DFT results

1. RuPtGaGe (space group F-43m, cubic): DFT (PBEsol) E_form -0.24 eV atom⁻¹
2. WNb2AlC2 (space group P3m1): r2SCAN meta-GGA E_form -0.41 eV atom⁻¹
3. Te2As2Se (space group R-3m, rhombohedral): r²SCAN+D3(BJ) E_form -0.05 eV atom⁻¹
4. CaCu2In (space group Fm-3m, cubic): DFT-LDA (remark: doubtful: it includes the strain energy of another functional's geometry) E_form -0.13 eV atom⁻¹